- MgCd3SeTe3 in #160, [11-20], [0001] shear strain component = +3.6%: GAM energy relative to the unstrained cell 1.709 meV/atom, shear stress 0.419 GPa
- HgSe in P3221, -2.25% uniaxial strain along [1-100], other dimensions held: DFT (PBEsol) energy relative to the unstrained cell 2.018 meV/atom, uniaxial stress, positive in tension -1.183 GPa
- corundum-type In2O3 in R-3c, +1.5% biaxial strain in the (11-20) plane: DFT (r2SCAN) energy relative to the unstrained cell 4.390 meV/atom, mean in-plane stress, positive in tension 3.607 GPa
- ScAgSe2 in #160, uniaxial [0001] strain of +3%: MS-B86bl energy relative to the unstrained cell 5.712 meV/atom, uniaxial stress, positive in tension 2.563 GPa
- coesite (SiO2) in C2/c, -1% biaxial strain in the (010) plane: non-SCC DFTB (tight binding) energy relative to the unstrained cell 1.683 meV/atom, mean in-plane stress, positive in tension -2.450 GPa
- MgYAuGa in F-43m, -1% uniaxial strain along [110]: r2SCAN+SOC energy relative to the unstrained cell 0.529 meV/atom, uniaxial stress, positive in tension -0.824 GPa
- ordered Sc0.5In0.5N in #156, uniaxial [1-100] strain of -4.5%: DFT-LDA energy relative to the unstrained cell 12.12 meV/atom, uniaxial stress, positive in tension -5.627 GPa
- TaVWRu in P4mm, -4.5% uniaxial strain along [110]: PET-MAD-S 1.6 (machine-learned potential) energy relative to the unstrained cell 24.62 meV/atom, uniaxial stress, positive in tension -11.56 GPa
- Mg3Zn4O7 in R3m, +3% biaxial strain in the (0001) plane: rigid-ion Morse (force field) energy relative to the unstrained cell 15.08 meV/atom, mean in-plane stress, positive in tension 6.622 GPa
- CdI2-type HfSe2, [1-100], [11-20] shear strain component = +1.2%: PET-MAD-S 1.6+D3(BJ) (machine-learned potential) energy relative to the unstrained cell 0.549 meV/atom, shear stress 0.574 GPa
- alpha-Ti in P63/mmc, +0.5% uniaxial strain along [11-20]: MEAM (force field) energy relative to the unstrained cell 0.165 meV/atom, uniaxial stress, positive in tension 0.596 GPa
- zinc-blende CdSe in F-43m, -1.2% biaxial strain in the (110) plane: DFT (r2SCAN) energy relative to the unstrained cell 2.220 meV/atom, mean in-plane stress, positive in tension -0.907 GPa
- C49 TiSi2 in #63, uniaxial [001] strain of +1.5%: PET-OMat-S (machine-learned potential) energy relative to the unstrained cell 2.158 meV/atom, uniaxial stress, positive in tension 3.225 GPa
- In2BiSbS2 in Cm, -3% uniaxial strain along [010], other dimensions held: r2SCAN+D3(BJ) energy relative to the unstrained cell 6.371 meV/atom, uniaxial stress, positive in tension -2.348 GPa
- chalcopyrite CdSnAs2 in #122, uniaxial [110] strain of +3%, laterally clamped: PET-OMAD-S+D3(BJ) (machine-learned potential) energy relative to the unstrained cell 7.063 meV/atom, uniaxial stress, positive in tension 2.724 GPa
- MgZn3S2Se2 in #160, uniaxial [0001] strain of +1%, laterally clamped: r2SCAN+D3(BJ) energy relative to the unstrained cell 0.860 meV/atom, uniaxial stress, positive in tension 1.270 GPa
- Ge5Si in I-4m2, -0.8% biaxial strain in the (001) plane: rSCAN energy relative to the unstrained cell 1.201 meV/atom, mean in-plane stress, positive in tension -1.240 GPa
- Mg3Cd3Se2Te4 in #156, +1% biaxial strain parallel to (0001), zero out-of-plane strain: MACE-MPA-0 (machine-learned potential) energy relative to the unstrained cell 1.683 meV/atom, mean in-plane stress, positive in tension 0.793 GPa
- 15R-SiC in R3m, +1.6% biaxial strain in the (11-20) plane: DFT (PBEsol) energy relative to the unstrained cell 8.883 meV/atom, mean in-plane stress, positive in tension 8.422 GPa
- VSe in #194, -1.6% biaxial strain parallel to (0001): MACE-MPA-0 (machine-learned potential) (remark: not the ground state) energy relative to the unstrained cell 2.467 meV/atom, mean in-plane stress, positive in tension -1.378 GPa
- MgZn2SeTe2 in #156, uniaxial [0001] strain of +2.4%: DFT (PBEsol) energy relative to the unstrained cell 3.462 meV/atom, uniaxial stress, positive in tension 1.754 GPa
- Al2NP in #31, -1% biaxial strain parallel to (001): DFT (r2SCAN) energy relative to the unstrained cell 3.039 meV/atom, mean in-plane stress, positive in tension -3.300 GPa
- SnPbGe3Si3 in #6, +1.6% biaxial strain parallel to (001): DFT (PBEsol) energy relative to the unstrained cell 4.620 meV/atom, mean in-plane stress, positive in tension 1.864 GPa
- scrutinyite-type SnO2, +2.4% biaxial strain parallel to (001), zero out-of-plane strain: DFT-LDA energy relative to the unstrained cell 16.70 meV/atom, mean in-plane stress, positive in tension 9.149 GPa
- full-Heusler MnCo2Sn, uniaxial [110] strain of +3%: hybrid DFT (HSE06) (remark: doubtful) energy relative to the unstrained cell 7.081 meV/atom, uniaxial stress, positive in tension 4.160 GPa
- Fe2Co in #164, +1.5% biaxial strain parallel to (0001): PET-OMat-S (machine-learned potential) energy relative to the unstrained cell 5.932 meV/atom, mean in-plane stress, positive in tension 5.445 GPa
- SnTe in R-3m, +0.75% biaxial strain in the (0001) plane: optB88-vdW energy relative to the unstrained cell 0.729 meV/atom, mean in-plane stress, positive in tension 0.430 GPa
- Si7C in #38, [100], [001] shear strain component = +3.38%: MACE-MPA-0 (machine-learned potential) energy relative to the unstrained cell 3.756 meV/atom, shear stress 1.996 GPa
- LiRhF4 in #65, uniaxial [010] strain of +1.2%: Hartree-Fock+SOC energy relative to the unstrained cell 0.150 meV/atom, uniaxial stress, positive in tension 0.338 GPa
- wurtzite InAs in P63mc, -4.5% biaxial strain in the (0001) plane, other dimensions held: GFN1-xTB (tight binding) energy relative to the unstrained cell 46.09 meV/atom, mean in-plane stress, positive in tension -6.420 GPa
- ordered CdS0.6Te0.4 in #119, uniaxial [001] strain of -2.25%: optB88-vdW energy relative to the unstrained cell 0.917 meV/atom, uniaxial stress, positive in tension -0.413 GPa
- BaSrO4 in Cmmm, -0.5% biaxial strain in the (100) plane: PBEsol+D3 energy relative to the unstrained cell 0.444 meV/atom, mean in-plane stress, positive in tension -0.982 GPa